Simulation summary

| Formula | Case | Theory | Remark | Result |
|---|---|---|---|---|
| a regular Si-O bond near the interface of amorphous Y2O3 on amorphous SiO2 | 0.7 Å into the amorphous SiO2 from interface 1, total charge 0, reaction: Si-O + H2 → Si-H + H-O | HISS | one path at one site in one model; may include a change elsewhere in the stack; not checked against measurements | energy of the initial state relative to the neutral site alone and H2 in the gas 0.41 eV; energy of the transition state relative to the neutral site alone and H2 in the gas 1.88 eV; energy of the final state relative to the neutral site alone and H2 in the gas 0.25 eV |
| Pt(CH2CHCH2)2 + Si2H6 → PtH(CH2CHCH2) + CH2CHCH2SiH2SiH3 ligand-exchange transition state in the gas phase | step 2 of 2 on the singlet surface | ωB97X-D3(BJ) | - | Pt-C distance (bond that the reaction breaks) 2.22 Å; Pt-C Mayer bond order (bond that the reaction breaks) 0.39; Si-H distance (bond that the reaction breaks) 2.83 Å; Si-H Mayer bond order (bond that the reaction breaks) 0.02; Pt-H distance (bond that the reaction forms) 1.59 Å; Pt-H Mayer bond order (bond that the reaction forms) 0.89 |
| rearranged form of amorphous Al2O3 with F, then modified (O replaced by 2 F: 5.4 per nm²) | recoil ejection of AlF from the surface, AlF with its bridging ligands kicked collectively along the outward normal, 1 Al–O + 3 Al–F + 1 F–Al bonds to the surface, Al depth 2.14 Å below the top atom, cell area 1.11 nm², 0 K | r²SCAN | not checked against measurements; a learned potential made the glass | frozen-atom removal energy (to take neutral AlF far away with every atom frozen) 13.80 eV |
| bis(cyclopentadienyl)ruthenium(II) adsorbed on a bare TiC(100) slab | associative (non-dissociative) adsorption at 0.82 nm⁻² | r²SCAN+rVV10 | this method missed its lab check | adsorption energy (negative if bound) -0.66 eV |
| bare AlN(10-10) | ordered monolayer of the phosphonic acid C12H27O3P (R-PO(OH)2 → RPO3H* + H*, R = dodecyl, H* on a surface anion) | optB88-vdW on rev-vdW-DF2 geometries | not checked against measurements; a small difference, which magnifies errors; at one density or more, protons moved, so the layer isn't quite the equation's product | reaction energy per added molecule (on going from 2.59 to 3.24 per nm², negative if favourable) -8.3 eV |
| Rh_Si defect 3.3 Å beneath the Ni/Si-terminated (010) surface of NiSi | lattice constants ordered b < a < c | rev-vdW-DF2 | - | height of Rh above the clean surface's top atoms -2.96 Å; displacement of Rh from the lattice site 0.63 Å; distance from Rh to the nearest Si 2.37 Å; distance from Rh to the nearest Ni 2.55 Å; Bader charge of Rh -0.54 e; largest displacement of a host atom 0.92 Å |
| amorphous In-Ga-Zn-O (In:Ga:Zn = 1:4:1) | Zn atom (bonded to 4 O at 1.87 to 2.11 Å), non-defective cell, melt-quench realization 5 | r²SCAN | such values missed their lab check; a learned potential made the glass | quadrupole coupling C_Q of ⁶⁷Zn -31.3 MHz; field-gradient asymmetry η 0.48 |
| the reaction CH3NCH2* → CH3NCH* + H* on Al/Ru-terminated RuAl(110) | - | optB88-vdW//rev-vdW-DF2 | not checked against measurements | reaction energy (each species adsorbed separately) -0.56 eV |